Computed values

crystal & symmetry & functional & remark & ΔE_mix vs. P-4m2 AgAl₃As₂Te₂ and P-4m2 AgAl₃P₂Te₂ [meV atom⁻¹] \\
\hline
Al₆Ag₂As₃PTe₄ & Fmm2 & LDA & doubtful: it includes the strain energy of another functional's geometry & 0.894 \\